DFT results

We ran BEEF-vdW on rev-vdW-DF2 geometries on an ordered monolayer of the alkyne C12H5F17 (R-C≡CH → RCC* + ½ H2, R = 1H,1H,2H,2H-perfluorodecyl) on clean W(110) (2.36 molecules per nm², 1 per cell) (remark: this kind of calculation missed its lab check; such changes were mostly too negative) and found that its work function shift ΔΦ on coating is 0.02 eV.
We ran r²SCAN+rVV10 on rev-vdW-DF2 geometries on an ordered monolayer of the phosphonic acid C6H7O3P (R-PO(OH)2 → RPO3* + H2, R = phenyl) on clean Ru(0001) (4.54 molecules per nm², 2 per cell) (remark: this kind of calculation missed its lab check; such changes were mostly too negative) and found that its work function shift ΔΦ on coating is -1.24 eV.
When an ordered monolayer of the phosphonic acid C12H27O3P (R-PO(OH)2 → RPO3* + H2, R = dodecyl) on clean Cu(111) (4.55 molecules per nm², 1 per cell) is calculated with optB88-vdW on rev-vdW-DF2 geometries (remark: this kind of calculation missed its lab check; such changes were mostly too negative; noisy by about 0.05 eV), the work function shift ΔΦ on coating is -1.13 eV.
We ran rev-vdW-DF2 on an ordered monolayer of the alkyne C10H18 (R-C≡CH → RCC* + ½ H2, R = octyl) on clean TiN(100) surface (4.48 molecules per nm², 2 per cell) (remark: this kind of calculation missed its lab check; such changes were mostly too negative) and found that its work function shift ΔΦ on coating is 0.67 eV.
We ran BEEF-vdW on rev-vdW-DF2 geometries on an ordered monolayer of the aminosilane C16H21NSi (O-H* + R-SiMe2(NMe2) → O-SiMe2R* + HNMe2, R = biphenyl-4-yl) on α-cristobalite SiO2(101) with 4.9 single silanols per nm² (2.45 molecules per nm², 2 per cell) (remark: this kind of calculation missed its lab check; such changes were mostly too negative) and found that its work function change upon coating (vacuum level shift, no band bending) is -0.68 eV.
When an ordered monolayer of the thiol C11H22S (R-SH → RS* + H*, R = undec-10-enyl, H* on a surface anion) on bare α-Al2O3(0001) (3.41 molecules per nm², 2 per cell) is calculated with BEEF-vdW on rev-vdW-DF2 geometries (remark: this kind of calculation missed its lab check; such changes were mostly too negative), the work function change upon coating (vacuum level shift, no band bending) is 1.40 eV.
We ran optB88-vdW on rev-vdW-DF2 geometries on an ordered monolayer of the thiol C8H18S (R-SH → RS* + ½ H2, R = octyl) on bare Mo(110) (4.77 molecules per nm², 1 per cell) (remark: this kind of calculation missed its lab check; such changes were mostly too negative; noisy by about 0.05 eV) and found that its work function shift ΔΦ on coating is -2.02 eV.
We ran rev-vdW-DF2 on an ordered monolayer of the thiol C18H38S (R-SH → RS* + ½ H2, R = octadecyl) on clean Au(111) (3.92 molecules per nm², 2 per cell) (remark: this kind of calculation missed its lab check; without the metal adatoms that real thiolates bind; such changes were mostly too negative; without the herringbone reconstruction) and found that its work function shift ΔΦ on coating is -1.46 eV.